Computed values

clean Al(111), ordered monolayer of the carboxylic acid C5H10O2 (R-COOH → RCOO* + ½ H2, R = butyl), molecules packed at 4.84 per nm², 1 to a cell by rev-vdW-DF2 (remark: not checked against measurements) → bare-surface work function Φ_0 4.30 eV